DFT results

ordered CsSbSe0.5Te1.5 (space group #1) by PBEsol -> formation energy from the elements -0.52 eV/atom
LiGa2Ge (space group P4/mmm) by PBEsol -> formation energy from the elements -0.16 eV/atom
HfZr2Co3Ni3Ga3 (space group #44) by HSE06 (remark: doubtful: it includes the strain energy of another functional's geometry) -> formation energy from the elements -0.64 eV/atom
ordered In0.75Ga0.25Sb (space group #166) by PET-OMat-S (machine-learned potential) -> formation energy from the elements 0.05 eV/atom
Mg2Ti4CN (space group #164) by mBEEF -> formation energy from the elements -0.74 eV/atom
MoTaS2Se2 (space group #187) by PBEsol (remark: doubtful: it includes the strain energy of another functional's geometry) -> formation energy from the elements -0.93 eV/atom
RbNa2Bi (space group #225) by HSE06 -> formation energy from the elements -0.43 eV/atom
PbZn3SSe3 (space group #25) by LDA -> formation energy from the elements -0.55 eV/atom